Computed values

According to ωB97M-V/SMD//B3LYP-D4, the aqueous cleavage of the Sn-O bond of Sn(OH)-OSnOH (a cluster model of SnO) by HF2⁻ (3 further explicit waters, etchant at 1 mol/L, a path on which the metal first binds the new group) (remark: this method missed its lab check; the change with temperature is unreliable; rough, as its top isn't a saddle; the metal has fewer neighbors than in many solids, so may react far more easily than its film; the metal may hold too few waters; ωB97M-V's barriers on metals are below measured ones; forms with a further bridge, which can be much lower, were left out) has a Gibbs energy barrier at 80 °C (largest rise from the reactants or any minimum reached first) of 28.8 kJ/mol and a log10 of the Eyring rate per bond in s⁻¹ (80 °C, 1 mol/L of etchant) of 8.6.
At the ωB97M-V/SMD//B3LYP-D4 level, the aqueous-phase attack of the H2F3⁻ ion that cleaves the Si–N bond of Si(NH2)F2-NHSiH3 (a cluster representing silicon nitride) (plus 3 explicit H2O, etchant conc. 1 M, proceeding associatively) (remark: this method missed its lab check; the change with temperature is unreliable; another path, with a much lower barrier, may be taken instead; ωB97M-V's Si-N barriers are far below those from measured etch rates) shows a Gibbs energy barrier at 80 °C (largest rise from the reactants or any minimum reached first) of 45.6 kJ/mol and a log10 of the Eyring rate per bond in s⁻¹ (80 °C, 1 mol/L of etchant) of 6.1.
According to ωB97M-V/SMD//B3LYP-D4, the aqueous InF2(H2O)-NHIn(OH)2(H2O) + HF + H3O⁺ reaction (In–N cleavage, InN cluster model) (extra explicit H2O: 3, etchant: 1 mol/L, preassociated, pathway: metal binds incoming ligand first) (remark: this method missed its lab check; the change with temperature is unreliable; the metal has fewer neighbors than in many solids, so may react far more easily than its film; the metal may hold too few waters; ωB97M-V's barriers on metals are below measured ones; forms with a further bridge, which can be much lower, were left out) has a Gibbs energy barrier at 80 °C (largest rise from the reactants or any minimum reached first) of 85.8 kJ/mol and a log10 of the Eyring rate per bond in s⁻¹ (80 °C, 1 mol/L of preassociated etchant) of 0.2.
According to ωB97M-V/SMD//B3LYP-D4, Si-Si cleavage by HF2⁻(aq) in SiGe modeled as the Si(OH)3-Si(GeH3)3 cluster (plus 3 explicit H2O, etchant conc. 1 M, proceeding associatively) (remark: this method missed its lab check; the change with temperature is unreliable) has a Gibbs energy barrier at 80 °C (largest rise from the reactants or any minimum reached first) of 60.4 kJ/mol and a log10 of the Eyring rate per bond in s⁻¹ (80 °C, 1 mol/L of etchant) of 3.9.